Calculated properties

Calculations on perovskite-phase SrTiO3 with Hf occupying 1 of the Ti sites in 4 formula units ((111) film at +2% biaxial strain, space group P1, pseudocubic axes a ≤ b ≤ c, single domain at 0 K and fixed strain) with DFT (PBEsol) (remark: the same calculation in r2SCAN+rVV10 missed its lab check; for one orientation of the dopants; the cell is polar, so this may be a frozen ferroelectric's response; omits the quantum motion that keeps real SrTiO3 non-polar) yield a large-signal εr (E ⊥ film plane, ±1 MV/cm) of 77.4, an out-of-plane ΔP at 1 MV/cm (stiffer polarity) of 6.41 μC/cm2 and an energy stored per unit volume at a through-thickness field of 1 MV/cm of the stiffer polarity of 3.19 J/cm³.
Calculations on perovskite SrTiO3 ((110) film at 0% biaxial strain, space group Cm, pseudocubic axes a ≤ b, single domain at 0 K and fixed strain) with DFT-LDA (remark: the same calculation in r2SCAN+rVV10 missed its lab check; functionals disagree on how polar it is; the cell is polar, so this may be a frozen ferroelectric's response; its symmetry isn't settled; omits the quantum motion that keeps real SrTiO3 non-polar) yield a large-signal εr (E ⊥ film plane, ±1 MV/cm) of 237, an out-of-plane ΔP at 1 MV/cm (stiffer polarity) of 20.65 μC/cm2 and an energy stored per unit volume at a through-thickness field of 1 MV/cm of the stiffer polarity of 7.74 J/cm³.
With DFT (PBEsol), we obtain for TiO2 in its rutile form ((110) film at +2% biaxial strain, space group Ima2, the ideal rutile cell's axes a ≤ b, single domain at 0 K and fixed strain) (remark: the same calculation in r2SCAN+rVV10 missed its lab check; functionals disagree on how polar it is; the cell is polar, so this may be a frozen ferroelectric's response; undoped rutile TiO2 comes out much too soft) a large-signal εr (E ⊥ film plane, ±1 MV/cm) of 138, a field-induced polarization perpendicular to the film at 1 MV/cm of 12.13 μC/cm2 and an energy-storage density W at 1 MV/cm normal to the film of 5.86 J/cm³.
With DFT-LDA, we obtain for anatase TiO2 with 4 interstitial H and 1 Ti vacancy in 16 formula units (energetically most favorable arrangement found, stress-free cell (P-4), referred to ideal anatase axes with a ≤ b, mechanically clamped single-domain response at 0 K) (remark: the same calculation in r2SCAN+rVV10 missed its lab check) an εr along b between E = −1 and +1 MV/cm of 51.6, an induced polarisation along the b axis at 1 MV/cm of 4.48 μC/cm2 and a Wst (1 MV/cm, E ∥ b) of 2.23 J/cm³.
Calculations on perovskite-type SrHfO3 ((110)-oriented film under +2% biaxial strain, Pnma phase, pseudocubic axes with a ≤ b, single domain, constant strain, T = 0 K) with DFT-LDA (remark: not checked against measurements) yield a large-signal εr (E ⊥ film plane, ±1 MV/cm) of 27.5, a field-induced polarization perpendicular to the film at 1 MV/cm of 2.35 μC/cm2 and an energy-storage density W at 1 MV/cm normal to the film of 1.18 J/cm³.
With r2SCAN+rVV10 with PBEsol's Born charges and ε∞, we obtain for perovskite SrTiO3 with 2 Al for Ti and 1 O vacancy in 8 formula units (lowest arrangement found, stress-free, space group Amm2, pseudocubic axes a ≤ b ≤ c, single domain at 0 K and fixed strain) (remark: this method missed its lab check; its symmetry isn't settled; omits the quantum motion that keeps real SrTiO3 non-polar) a large-signal permittivity along c over ±1 MV/cm of 153, an induced polarization ΔPc (E ∥ c, 1 MV/cm) of 13.48 μC/cm2 and a c-axis energy storage density (ESD) at 1 MV/cm of 4.75 J/cm³.
Calculations on rutile-structured TiO2 with 1 zinc substituted for titanium and 1 missing oxygen atom per 8 formula units (most stable arrangement identified, unstressed, Cm (No. 8), ideal rutile frame with a ≤ b, mechanically clamped monodomain at 0 K) with DFT (PBEsol) (remark: the same calculation in r2SCAN+rVV10 missed its lab check; the cell is polar, so this may be a frozen ferroelectric's response; undoped rutile TiO2 comes out much too soft) yield a large-signal permittivity along c over ±1 MV/cm of 103, a dielectric polarization induced by a c-axis bias of 1 MV/cm of the stiffer polarity of 8.09 μC/cm2, a U_stored (1 MV/cm, E ∥ c, stiffer polarity) of 3.80 J/cm³, a dielectric polarization induced by a c-axis bias of 1 MV/cm of the softer polarity of 10.00 μC/cm2 and a volumetric energy density stored on charging to 1 MV/cm along c with the softer bias polarity of 4.95 J/cm³.
Calculations on rutile TiO2 ((001) film strained 50% of the way to the lattice of WO2, space group I-4, the ideal rutile cell's axes a ≤ b, single domain at 0 K and fixed strain) with DFT (PBEsol) (remark: the same calculation in r2SCAN+rVV10 missed its lab check; undoped rutile TiO2 comes out much too soft) yield a large-signal εr (E ⊥ film plane, ±1 MV/cm) of 209, a field-induced polarization perpendicular to the film at 1 MV/cm of 18.39 μC/cm2 and an energy-storage density W at 1 MV/cm normal to the film of 9.54 J/cm³.
With r2SCAN+rVV10 with PBEsol's Born charges and ε∞, we obtain for perovskite-phase CaTiO3 with Sn occupying 5 of the Ti sites in 8 formula units (monodomain at 0 K and constant strain, one unstressed quasi-random configuration, SG P1, pseudocubic lattice parameters a ≤ b ≤ c) (remark: not checked against measurements; seems to include a switch that may be irreversible; r2SCAN+rVV10 overestimates undoped CaTiO3's permittivity) an a-axis relative permittivity between −1 and +1 MV/cm of 88.7, a polarization change ΔP along a under 1 MV/cm applied in the dielectrically stiffer sense of 2.73 μC/cm2, a stored energy density ∫E dP from 0 to 1 MV/cm along a, in the stiffer sense of 1.33 J/cm³, an a-axis polarisation induced by a field of 1 MV/cm in the more polarisable sense of 12.80 μC/cm2 and an energy stored per unit volume at 1 MV/cm along a, in the more easily polarised sense of 5.52 J/cm³.
Calculations on In/Sb co-substituted rutile TiO2 (2 In and 2 Sb per 8 f.u., each replacing one Ti) (most stable arrangement identified, unstressed, Cm (No. 8), ideal rutile frame with a ≤ b, mechanically clamped monodomain at 0 K) with DFT (PBEsol) (remark: the same calculation in r2SCAN+rVV10 missed its lab check; functionals disagree on whether it's polar; seems to include a switch that may be irreversible; the cell is polar, so this may be a frozen ferroelectric's response; undoped rutile TiO2 comes out much too soft) yield a large-signal permittivity along c over ±1 MV/cm of 266, a dielectric polarization induced by a c-axis bias of 1 MV/cm of the stiffer polarity of 8.61 μC/cm2, a U_stored (1 MV/cm, E ∥ c, stiffer polarity) of 2.94 J/cm³, a dielectric polarization induced by a c-axis bias of 1 MV/cm of the softer polarity of 38.38 μC/cm2 and a volumetric energy density stored on charging to 1 MV/cm along c with the softer bias polarity of 2.99 J/cm³.
With DFT-LDA, we obtain for perovskite SrHfO3 with 1 Y for Hf and 1 Nb for Hf in 8 formula units (lowest arrangement found, stress-free, space group P-1, pseudocubic axes a ≤ b ≤ c, single domain at 0 K and fixed strain) (remark: not checked against measurements) an a-axis relative permittivity between −1 and +1 MV/cm of 41.7, a change in a-axis polarization from 0 to 1 MV/cm of 3.60 μC/cm2 and an energy-storage density W at E = 1 MV/cm (E ∥ a) of 1.78 J/cm³.
With DFT-LDA, we obtain for Ruddlesden-Popper Sr3Ti2O7 with 4 Pb for Sr in 2 formula units (lowest arrangement found, stress-free, space group P-1, the ideal Ruddlesden-Popper cell's axes a ≤ b, single domain at 0 K and fixed strain) (remark: the same calculation in r2SCAN+rVV10 missed its lab check; functionals give different space groups) a large-signal permittivity along c over ±1 MV/cm of 99.7, an induced polarization ΔPc (E ∥ c, 1 MV/cm) of 8.74 μC/cm2 and a c-axis energy storage density (ESD) at 1 MV/cm of 4.23 J/cm³.
With r2SCAN+rVV10 with PBEsol's Born charges and ε∞, we obtain for rutile-structured TiO2 with 1 barium substituted for titanium and 1 missing oxygen atom per 12 formula units (lowest-energy configuration found, relaxed to zero stress, space group P1, ideal rutile axes with a ≤ b, single domain at 0 K and constant strain) (remark: this method missed its lab check; the rutile cell is probably only metastable; the rutile cell is partly reconstructed; the rutile cell can't hold a distortion that may lower it; the cell is polar, so this may be a frozen ferroelectric's response; undoped rutile TiO2 comes out much too soft) a large-signal permittivity along c over ±1 MV/cm of 125, a dielectric polarization induced by a c-axis bias of 1 MV/cm of the stiffer polarity of 9.61 μC/cm2, a U_stored (1 MV/cm, E ∥ c, stiffer polarity) of 4.94 J/cm³, a dielectric polarization induced by a c-axis bias of 1 MV/cm of the softer polarity of 12.29 μC/cm2 and a volumetric energy density stored on charging to 1 MV/cm along c with the softer bias polarity of 7.49 J/cm³.
Calculations on rutile TiO2 with 1 Si for Ti in 8 formula units ((101) film clamped to the lattice of SnO2, space group P1, the ideal rutile cell's axes, single domain at 0 K and fixed strain) with r2SCAN+rVV10 with PBEsol's Born charges and ε∞ (remark: this method missed its lab check; the cell is polar, so this may be a frozen ferroelectric's response; undoped rutile TiO2 comes out much too soft) yield a large-signal εr (E ⊥ film plane, ±1 MV/cm) of 54.6, an out-of-plane ΔP at 1 MV/cm (stiffer polarity) of 4.71 μC/cm2 and an energy stored per unit volume at a through-thickness field of 1 MV/cm of the stiffer polarity of 2.35 J/cm³.
With DFT (PBEsol), we obtain for Ga/Ta-substituted SrTiO3 in the perovskite structure (1 Ti-site Ga and 1 Ti-site Ta per 4 f.u.) (stress-free P4 cell, most stable ordering found, pseudocubic frame with a ≤ b ≤ c, single-domain state at 0 K, strain held fixed) (remark: the same calculation in r2SCAN+rVV10 missed its lab check; functionals disagree on whether it's polar; the cell is polar, so this may be a frozen ferroelectric's response; omits the quantum motion that keeps real SrTiO3 non-polar) an εr along b between E = −1 and +1 MV/cm of 81.9, an induced polarisation along the b axis at 1 MV/cm of 7.16 μC/cm2 and a Wst (1 MV/cm, E ∥ b) of 3.39 J/cm³.
Calculations on a (101)-oriented TiO2/GeO2 superlattice in the rutile structure (single-domain P21/c phase at 0 K, repeating sequence of 1 and 1 cation layers, strain clamped at the stress-free state, undistorted rutile axes) with DFT-LDA (remark: the same calculation in r2SCAN+rVV10 missed its lab check; undoped rutile TiO2 comes out much too soft) yield a cross-plane relative permittivity εr between applied fields of ±1 MV/cm of 46.5, a field-induced out-of-plane polarization at 1 MV/cm of 4.03 μC/cm2 and a volumetric energy density on charging to 1 MV cm⁻¹ perpendicular to the layer planes of 1.99 J/cm³.